DFT results

ordered Cs<sub>0.5</sub>K<sub>0.5</sub>Si (P23) was studied in DD-r2SCANH with spin-orbit coupling, where its DD-r2SCANH minimum direct gap minus fundamental gap equals 0.00 eV.
Within DD-r2SCANH with spin-orbit coupling, GeBr<sub>2</sub> (Pnma) is found to have a DD-r2SCANH minimum direct gap minus fundamental gap of 0.03 eV.
ordered GeTe<sub>0.4</sub>S<sub>1.6</sub> (I-4) was studied in DD-r2SCANH with spin-orbit coupling, where its DD-r2SCANH minimum direct gap minus fundamental gap equals 0.12 eV.
Sc<sub>2</sub>HfO<sub>5</sub> (P-1) was studied in DD-r2SCANH with spin-orbit coupling, where its DD-r2SCANH minimum direct gap minus fundamental gap equals 0.03 eV.
Within DD-r2SCANH with spin-orbit coupling, MgHgGe<sub>2</sub>P<sub>4</sub> (I-4) is found to have a DD-r2SCANH minimum direct gap minus fundamental gap of 0.00 eV.
Li2Sr2Mg2SiTe3 (Pm) was studied in DD-r2SCANH with spin-orbit coupling, where its DD-r2SCANH minimum direct gap minus fundamental gap equals 0.06 eV.
GaAl3N4 (Cm) was studied in DD-r2SCANH with spin-orbit coupling, where its DD-r2SCANH minimum direct gap minus fundamental gap equals 0.00 eV.
KNa2Cu2AgP2 (P2/c) was studied in DD-r2SCANH with spin-orbit coupling, where its DD-r2SCANH minimum direct gap minus fundamental gap equals 0.03 eV.
CuP<sub>15</sub> (P-1) was studied in DD-r2SCANH with spin-orbit coupling, where its DD-r2SCANH minimum direct gap minus fundamental gap equals 0.06 eV.
Within DD-r2SCANH with spin-orbit coupling, Ca2SiSe4 (Pnma) is found to have a DD-r2SCANH minimum direct gap minus fundamental gap of 0.00 eV.
PdIn2I8 (C2/m) was studied in DD-r2SCANH with spin-orbit coupling, where its DD-r2SCANH minimum direct gap minus fundamental gap equals 0.25 eV.
MoAs<sub>2</sub>Te<sub>2</sub> (P3m1) was studied in DD-r2SCANH with spin-orbit coupling, where its DD-r2SCANH minimum direct gap minus fundamental gap equals 0.30 eV.